DFT results

With transition-state theory on optB88-vdW//r²SCAN+rVV10, we obtain for the reaction [C5H4N]* + Ru(PhEt)(Et-chd) → [C5H4N]Ru(PhEt)* + Et-chd (Ru(PhEt)(Et-chd) = (1-ethyl-1,4-cyclohexadiene)(ethylbenzene)ruthenium) at a full inhibitor layer of pyridine (bound by pyridine → C5H4N* + ½ H2; 4.7 per nm²), less one molecule per cell, on bare Cu(111) (1.48 nm² cell, gas at 10 Pa) (remark: not checked against measurements; from a constrained structure, not a true saddle; with estimated vibrations) a log10 of the net rate per site in s⁻¹ at 150 °C, for this reaction in the absence of competing ones of -19.3, a log10 of the net rate per site in s⁻¹ at 250 °C, for this reaction in the absence of competing ones of -15.5 and a log10 of the net rate per site in s⁻¹ at 350 °C, for this reaction in the absence of competing ones of -12.9. Calculations on the reaction Mo(cht)(CO)3 → C10H7MoO3* + H* (by C-H scission, on the surface's metal atoms; Mo(cht)(CO)3 = tricarbonyl(cycloheptatriene)molybdenum) at a full inhibitor layer of acetylacetone (enol) (bound by Hacac → C5H7O2* + ½ H2; 3.4 per nm²), less one molecule per cell, on bare TiN(100) (1.78 nm² cell) with r²SCAN+rVV10 (remark: not checked against measurements; a product has no bond to the surface, and might desorb) yield a final-state energy with products adsorbed, relative to reactants at infinite separation of 0.40 eV. Calculations on the reaction HfCl4 → HfCl3* + Cl* at a full inhibitor layer of 1-hexyne (bound by BuCCH + OH* → C6H9* + H2O; 5.0 per nm²), less one molecule per cell, on amorphous HfO$_2$ surface with an OH density of 6.7 nm⁻² (1.19 nm² cell, gas at 10 Pa) with transition-state theory on optB88-vdW//r²SCAN+rVV10 (remark: not checked against measurements; from a constrained structure, not a true saddle; one patch of a glass that a learned potential made; the top may be a constrained point on the way into the layer; with estimated vibrations) yield a lg(k/s⁻¹) for the reaction starting from the adsorbed state, 250 °C of 7.0. With rev-vdW-DF2//r²SCAN+rVV10, we obtain for the reaction MoO2Cl2 → MoO2Cl2* (between the inhibitors) at a full inhibitor layer of ethanol (bound by EtOH → C2H5O* + ½ H2; 6.7 per nm²), less one molecule per cell, on clean W(110) (1.48 nm² cell) (remark: not checked against measurements; the adsorbed precursor is ionized, so this holds only at about one per cell; the inhibitors move aside, over an unknown barrier; the reference layer relaxed to a lower form; the top may be a constrained point on the way into the layer) a reaction barrier from the adsorbed state of 0.56 eV. Calculations on the reaction C4H7O2* + H2 → nPrCOOH + H* at a full inhibitor layer of butanoic acid (bound by nPrCOOH + OH* → C4H7O2* + H2O; 0.7 per nm²) on methylated amorphous SiO$_2$ as a model for SiOCH, with 2.8 Si–CH$_3$ nm⁻² and 1.4 OH nm⁻² (1.45 nm² cell) with r²SCAN+rVV10 (remark: one patch of a glass that a learned potential made; the slab may have a lower form) yield a H–Si bond length of the newly formed bond in the product of 1.47 Å. Calculations on tris(dimethylamino)silane adsorbed on a full inhibitor layer of butanethiol (bound by BuSH → C4H9S* + ½ H2; 5.7 per nm²) on bare Ru(0001) (1.57 nm² cell) with transition-state theory on optB88-vdW//r²SCAN+rVV10 (remark: not checked against measurements; with estimated vibrations) yield a log10(k$_{des}$/s⁻¹) for molecular desorption at 150 °C of 11.1 and a log10(k$_{des}$/s⁻¹) for molecular desorption at 250 °C of 12.5. With rev-vdW-DF2//r²SCAN+rVV10, we obtain for the reaction C6H11O* + H2O → C6H12O + OH* at a full inhibitor layer of 3-hexyne (bound by hexyne + H* → C6H11*; 2.7 per nm²) on amorphous MoO$_3$ surface bearing 4.1 OH groups per square nanometer, a model of the native oxide on Mo metal (1.46 nm² cell) (remark: r2SCAN+rVV10 missed its lab check on layers' densities and losses; a higher saddle may lie on the way; one patch of a glass that a learned potential made; the reference surface relaxed to a lower form) an apparent barrier (transition state vs. separated reactants) of 0.86 eV. With transition-state theory on optB88-vdW//r²SCAN+rVV10, we obtain for tetrakis(dimethylamido)hafnium adsorbed on a full inhibitor layer of (dimethylamino)trimethylsilane (bound by SiMe3(NMe2) + H* → SiC3H9* + C2H7N; 3.4 per nm²), less one molecule per cell, on 2×1 reconstruction of Si(100) with one OH and one H coadsorbed on each dimer and OH at the same end of every dimer in a row (1.18 nm² cell) (remark: not checked against measurements; with estimated vibrations) an Arrhenius activation energy E$_a$,des for desorption of the intact molecule, T = 250 °C of 1.03 eV, a log10(k$_{des}$/s⁻¹) for molecular desorption at 150 °C of 6.8, a log10(k$_{des}$/s⁻¹) for molecular desorption at 250 °C of 9.2 and a log10(k$_{des}$/s⁻¹) for molecular desorption at 350 °C of 10.8. Calculations on the initial uptake of (2,4-dimethylpentadienyl)(ethylcyclopentadienyl)ruthenium with no inhibitor on bare Ru(0001) versus amorphous Ta2O5 with 4.7 OH per nm² (precursor at 10 Pa) with transition-state theory on optB88-vdW//r²SCAN+rVV10 (no better than guessing on published processes) (remark: r2SCAN+rVV10 missed its lab check on sticking probabilities; first steps on ideal surfaces, not a film's selectivity; one patch of a glass that a learned potential made; the slab has a lower form; this approach missed its lab check on selectivity; uptake on Ru(0001) may be too high; uptake on Ta2O5 may be too low) yield a log10 uptake rate on Ru(0001) minus log10 uptake rate on Ta$_2$O$_5$ at 250 °C of 5.9 and a log10 uptake rate on Ru(0001) minus log10 uptake rate on Ta$_2$O$_5$ at 350 °C of 4.7.